At the DD-r2SCAN level, Sc on Mg's site in MgO [Fm-3m] (in its lowest form at each charge) (remark: the supercell may bias an open shell's anisotropy; not checked against measurements) shows a lowest (most negative or least positive) strain derivative of the formation energy among defect orientations, (001) biaxial tension, q = 0 of -134 meV/%, a maximum dE_f/dε over defect orientations for biaxial tensile strain in the (001) plane, charge state 0 of -89 meV/%, a dE_f/dε for uniaxial stress ∥ [110] (ε > 0 in tension, q = 0, min. over orientations) of -63 meV/% and a highest slope of formation energy vs. tensile strain among defect orientations, uniaxial stress along [110], charge 0 of -42 meV/%. At the HSE06 hybrid DFT level, a lithium–vacancy defect pair (Li$_{i}$–Vac$_{Si}$) in α-quartz silicon dioxide (charge-state-specific ground-state geometry) (remark: the supercell may bias an open shell's anisotropy; not checked against measurements) shows a ∂E^f/∂ε$_{biax}$, (001) plane, tensile ε > 0, q = -2, E$_F$ = VBM of -99 meV/%, a dE_f/dε for uniaxial stress ∥ [100] (ε > 0 in tension, q = -2, E$_F$ = E$_{VBM}$, min. over orientations) of -88 meV/% and a max. dE_f/dε over orientations (uniaxial stress ∥ [100], tensile ε > 0, q = -2, E$_F$ = E$_{VBM}$) of -6 meV/%. At the HSEsol level, an aluminum vacancy defect in α-aluminium oxide (charge-state-specific ground-state geometry) (remark: the supercell may bias an open shell's anisotropy; not checked against measurements) shows a ∂E^f/∂ε$_{biax}$, (001) plane, tensile ε > 0, q = -2, E$_F$ = VBM of -229 meV/%, a dE_f/dε for uniaxial stress ∥ [100] (ε > 0 in tension, q = -2, E$_F$ = E$_{VBM}$, min. over orientations) of -95 meV/% and a max. dE_f/dε over orientations (uniaxial stress ∥ [100], tensile ε > 0, q = -2, E$_F$ = E$_{VBM}$) of -65 meV/%. According to HSE06 hybrid DFT, a vacancy–tin defect pair (Vac$_{Ga}$–Sn$_{Ga}$) in beta-gallia [C2/m] (charge-state-specific ground-state geometry) (remark: the supercell may bias an open shell's anisotropy; not checked against measurements) has a formation energy sensitivity to equibiaxial tensile strain in the (001) plane for the defect with charge 0, ∂E$_{form}$/∂ε of 34 meV/% and a ∂E$_{form}$/∂ε for [100] uniaxial loading with free lateral relaxation, tensile strain positive, charge 0 of -33 meV/%. According to HSE06 hybrid DFT, silicon at the hafnium position in ordered Hf$_{0.5}$Zr$_{0.5}$O$_2$ [Pc] (alloy with ordered site occupancies, energetically preferred defect structure taken separately for each charge) (remark: the supercell may bias an open shell's anisotropy; not checked against measurements) has a ∂E^f/∂ε$_{biax}$, (001) plane, tensile ε > 0, q = +1, E$_F$ = VBM of -102 meV/% and a slope of defect formation energy vs. tensile strain, uniaxial stress along [100], charge +1, Fermi level at the valence band edge of -60 meV/%. At the DD-r2SCAN level, molybdenum at the hafnium position in baddeleyite-type hafnium dioxide (charge-state-specific ground-state geometry) (remark: the supercell may bias an open shell's anisotropy; not checked against measurements) shows a ∂E^f/∂ε$_{biax}$, (001) plane, tensile ε > 0, q = -1, E$_F$ = VBM of -32 meV/% and a slope of defect formation energy vs. tensile strain, uniaxial stress along [100], charge -1, Fermi level at the valence band edge of -74 meV/%. At the HSE06 hybrid DFT level, osmium at the silicon position in beta-silicon nitride [P6$_3$/m] (charge-state-specific ground-state geometry) (remark: the supercell may bias an open shell's anisotropy; not checked against measurements) shows a ∂E^f/∂ε$_{biax}$, (001) plane, tensile ε > 0, q = +1, E$_F$ = VBM of -120 meV/%, a dE_f/dε for uniaxial stress ∥ [100] (ε > 0 in tension, q = +1, E$_F$ = E$_{VBM}$, min. over orientations) of -81 meV/% and a max. dE_f/dε over orientations (uniaxial stress ∥ [100], tensile ε > 0, q = +1, E$_F$ = E$_{VBM}$) of 22 meV/%. According to HSE06 hybrid DFT, F on O's site in hexagonal La2O3 [P-3m1] (in its lowest form at each charge) (remark: unreliable, as a carrier is only weakly bound; not checked against measurements) has a ∂E^f/∂ε$_{biax}$, (001) plane, tensile ε > 0, q = -1, E$_F$ = VBM of -134 meV/%, a dE_f/dε for uniaxial stress ∥ [100] (ε > 0 in tension, q = -1, E$_F$ = E$_{VBM}$, min. over orientations) of -24 meV/% and a max. dE_f/dε over orientations (uniaxial stress ∥ [100], tensile ε > 0, q = -1, E$_F$ = E$_{VBM}$) of -22 meV/%.